DFT results

Q: What does r²SCAN give for Ca3CoGa3 (C2/m, No. 12)?
A: The magnetic moment is 0.0 μB per atom.

Task: estimate the r2SCAN+U result for PbCuAs2O7 (P21/c, No. 14).
Answer: magnetic moment 0.0 μB per atom

Q: What does r²SCAN give for CrZn5 (P-62m)?
A: The magnetic moment is 0.7 μB per atom.

Q: What does r2SCAN+U give for BaCdNiF6 (P-31c, No. 163)?
A: The magnetic moment is 0.2 μB per atom.

Q: What does r2SCAN+U give for MnNb3O6 (C2/m, No. 12)?
A: The magnetic moment is 0.0 μB per atom.

Task: estimate the r²SCAN result for ordered Zr0.5Ti0.5Fe2 (F-43m, No. 216).
Answer: magnetic moment 1.2 μB per atom

Task: estimate the r²SCAN result for Ta2MnRh (P4/mmm, No. 123).
Answer: magnetic moment 0.6 μB per atom

Q: What does r²SCAN give for ScMnCu4 (F-43m, No. 216)?
A: The magnetic moment is 0.7 μB per atom.

Task: estimate the r2SCAN+U result for Rb2UF6 (Immm, No. 71).
Answer: magnetic moment 0.2 μB per atom

Task: estimate the r2SCAN+rVV10 result for Cs2EuI2Cl2 (I4/mmm, No. 139).
Answer: magnetic moment 1.0 μB per atom

Q: What does r²SCAN give for BaFeGa3 (Pm-3m, No. 221)?
A: The magnetic moment is 0.0 μB per atom.

Q: What does r²SCAN give for Ta5Mn4P4 (I4/m)?
A: The magnetic moment is 0.0 μB per atom.

Task: estimate the r2SCAN+U+rVV10 result for Fe3(SO4)4·14H2O (P-1, No. 2).
Answer: magnetic moment 0.2 μB per atom

Task: estimate the r2SCAN+U+rVV10 result for K3Na3MnCl8 (R-3m, No. 166).
Answer: magnetic moment 0.3 μB per atom

Task: estimate the r2SCAN+U result for CsGeVF6 (P1, No. 1).
Answer: magnetic moment 0.2 μB per atom

Q: What does r²SCAN give for BaPaMoO6 (P-31c)?
A: The magnetic moment is 0.1 μB per atom.